| Crystal | Space group | Theory | Heat of formation [eV atom⁻¹] |
|---|---|---|---|
| KZrF5 | Immm | DFT-r2SCAN | -3.77 |
| InSb2Se | R3m | r²SCAN+D3(BJ) | -0.25 |
| NbCrW₂Os₁₂ | P3m1, no. 156 | MACE-MPA-0 (machine-learned potential) | -0.05 |
| CsClF | I4/mmm | DFT-HSE06 | -1.85 |